Simulation summary

| formula | case | method | remark | result |
|---|---|---|---|---|
| gaseous CF3Br | name: bromotrifluoromethane | PBE0-D3(BJ)//ωB97X-D3(BJ) | not checked against measurements | AEA 0.88 eV; VDE of the anion 3.07 eV |
| gaseous GeCl2(NSi2H6) | name: dichloro(disilylamido)germanium | ωB97M-V//ωB97X-D3(BJ) | not checked against measurements | AEA 3.63 eV |
| gaseous CHF2CH2CF2 | - | ωB97M-V//ωB97X-D3(BJ) | not checked against measurements | AEA 1.31 eV |
| gaseous Ru(EtCp) | name: (ethylcyclopentadienyl)ruthenium | r2SCAN-D4//ωB97X-D3(BJ) | not checked against measurements; a ground state's spin is unsure | AEA 0.66 eV; VDE of the anion 0.64 eV |
| gaseous Hf(NEt2)3 | name: tris(diethylamido)hafnium | PBE0-D3(BJ)//ωB97X-D3(BJ) | not checked against measurements; more diffuse functions might bind the anion more | AEA 0.01 eV; VDE of the anion 0.04 eV |
| gaseous NiCl(cod) | name: chloro(1,5-cyclooctadiene)nickel | ωB97M-V//ωB97X-D3(BJ) | not checked against measurements | adiabatic electron affinity EA_ad (anion undergoes rearrangement) 0.60 eV |
| gaseous NO | name: nitric oxide | r2SCAN-D4//ωB97X-D3(BJ) | this method's mean absolute error is over its lab check's limit | AEA 0.30 eV |
| gaseous BH3(PH3) | name: trihydrido(phosphine)boron | PBE0-D3(BJ)//ωB97X-D3(BJ) | not checked against measurements; the ion is at best metastable; a dipole-bound anion wouldn't show in this basis | adiabatic EA (anion relaxes to weakly associated fragments) -0.20 eV |